[r2SCAN+rVV10] orthorhombic RbCu2TaSe4 in #40: energy of formation = -0.86 eV/atom
[r2SCAN] trigonal NiSn4Te2 in #164, (0001)-oriented surface, nonmagnetic calculation: work function = 4.95 eV
[HSE06] cubic Mg2RuH6 in #225: calculated band gap = 4.54 eV
[r2SCAN+rVV10] rhombohedral Cs2Ti9Pb5Bi6 in #166: density = 8.36 g/cm³, energy above competing phases = 11 meV/atom, cohesive energy = 3.78 eV/atom, states at Fermi level = 0.51 per eV per atom
[HSE06] Mg2SnSiP4 in Pc: calculated least direct gap = 2.55 eV, calculated band gap with spin-orbit coupling = 2.28 eV
[r2SCAN+U] triclinic NiIn3V4O16 in #2: calculated band gap = 0.68 eV
[PBEsol] hexagonal Tc3C in #187: bulk modulus = 355 GPa
[r2SCAN] orthorhombic CaLuAlO4 in #62, (210)-oriented surface (remark: perhaps lowered by a distortion): surface energy = 1.52 J/m2
[r2SCAN] monoclinic Ni3Pd2Si5 in #14: energy of formation = -0.46 eV/atom
[r2SCAN] bixbyite-type Ta2N3: density = 11.55 g/cm³, energy above competing phases = 122 meV/atom, cohesive energy = 7.22 eV/atom, states at Fermi level = 0.58 per eV per atom
[r2SCAN] triclinic BaSbF7 in #2: energy of formation = -3.14 eV/atom
[r2SCAN+rVV10] tetragonal CsPtAu2Ga4 in #123: shear modulus = 16 GPa, Young's modulus = 41 GPa